Simulation summary

At the rev-vdW-DF2//r²SCAN+rVV10 level, the reaction SiH3(NiPr2) → SiH3* + NiPr2* (dissociative adsorption) on bare anatase TiO2(101) (1.16 nm² cell) (remark: r2SCAN+rVV10 missed its lab check on barriers) shows an activation energy Ea measured from the adsorbed state of 0.68 eV, a barrier height measured from the separated reactants of -0.06 eV, a reverse barrier height of 0.77 eV and an effective barrier (largest climb from any state to a later one along the reaction path) of 0.68 eV.

At the DFT-r2SCAN level, an O atom (bonded to 3 Ga and 1 Zn; to 3 Ga without the defect; 2.80 Å from the defect) at an O vacancy (charge +2; the missing O was bonded to 2 Ga and 1 Zn; nearest metals Ga at 1.9 Å, Ga at 2.0 Å, Zn at 2.0 Å, Zn at 3.2 Å and Ga at 3.3 Å) in amorphous Ga-Zn-O with Ga:Zn = 2:1 (remark: such values missed their lab check; a learned potential made the glass; includes a lasting rearrangement of the glass; the sign means little, as η is near 1) shows a ¹⁷O quadrupolar coupling constant C_Q of -2.73 MHz and a η (EFG) of 0.99.

According to ωB97M-V//ωB97X-D3(BJ), the prereaction complex for the ligand exchange ScHCl2(g) + AlH3(g) → ScH2Cl(g) + AlH2Cl(g) (singlet) (remark: not checked against measurements) has a relative enthalpy ΔH at 298 K (isolated reactants taken as zero) of -176.4 kJ/mol.

At the DD-r²SCAN level, gold incorporated on the aluminum sublattice (Au_{Al}) in aluminum nitride (AlN) (net spin 1 μB at charge -1 and 0 μB at charge -2) (remark: such values missed their lab check) shows an emission linewidth at 0 K for electron capture by the -1 charge state of 0.44 eV.